Simulation summary

Bi<sub>2</sub>Li<sub>8</sub>O<sub>7</sub> in C2/m | r²SCAN | density 4.79 g/cm³ | cohesive energy 3.94 eV/atom
ArNi2F6 in Fd-3m | r2SCAN+rVV10 | density 3.80 g/cm³ | energy above competing phases 36 meV/atom | cohesive energy 3.42 eV/atom | states at Fermi level 0.22 per eV per atom
CdO<sub>4</sub>S in Cmcm | r²SCAN | density 4.39 g/cm³ | energy above competing phases -92 meV/atom | cohesive energy 4.10 eV/atom [measured: CdO4S (orthorhombic, Pmn21): density = 4.69 g/cm³ (298 K)]
CdGa<sub>2</sub>Pt<sub>2</sub>Zn in P4/nmm | r²SCAN | density 10.68 g/cm³ | energy above competing phases 33 meV/atom | cohesive energy 3.78 eV/atom | states at Fermi level 0.36 per eV per atom
C14 Mn<sub>2</sub>Sc in P6<sub>3</sub>/mmc | GGA-PBE | density 6.12 g/cm³ | energy above competing phases -79 meV/atom | cohesive energy 4.11 eV/atom | states at Fermi level 0.98 per eV per atom
AsBeLi in R3m | r²SCAN | density 3.62 g/cm³ | energy above competing phases 40 meV/atom | cohesive energy 3.29 eV/atom [measured: AsBeLi (ZrSiS type, P4/nmm): density = 3.41 g/cm³ (single crystal)]
FGdO<sub>3</sub>Se in P2<sub>1</sub>/m | r²SCAN | density 4.82 g/cm³ | energy above competing phases 27 meV/atom | cohesive energy 5.17 eV/atom
Bi<sub>3</sub>I<sub>4</sub>Sb in Cm | r2SCAN+rVV10 | density 6.50 g/cm³ | energy above competing phases 23 meV/atom | cohesive energy 2.35 eV/atom
Ni2CdB in C2/m | r²SCAN | density 8.83 g/cm³ | energy above competing phases 77 meV/atom | cohesive energy 4.28 eV/atom | states at Fermi level 0.38 per eV per atom
Eu9O8Cl2 in R-3m | GGA-PBE | density 7.40 g/cm³ | energy above competing phases 59 meV/atom | cohesive energy 5.06 eV/atom | states at Fermi level 0.58 per eV per atom
RbTe in P-62m | r²SCAN | density 3.66 g/cm³ | energy above competing phases -18 meV/atom | cohesive energy 2.53 eV/atom
tavorite-type FeHO<sub>5</sub>S in C2/c | r2SCAN+U | density 3.29 g/cm³
CrCl<sub>2</sub>·2H<sub>2</sub>O in C2/m | r2SCAN+U+rVV10 | density 2.35 g/cm³ | energy above competing phases -5 meV/atom
ClIrTe in C2/m | r2SCAN+rVV10 | density 8.32 g/cm³ | energy above competing phases 58 meV/atom | cohesive energy 4.26 eV/atom
CoCrMoO<sub>6</sub> in P-42<sub>1</sub>m | r²SCAN | density 5.69 g/cm³ | cohesive energy 5.37 eV/atom
ClCo<sub>2</sub>GaS<sub>3</sub> in Cm | r²SCAN | density 3.63 g/cm³ | cohesive energy 3.86 eV/atom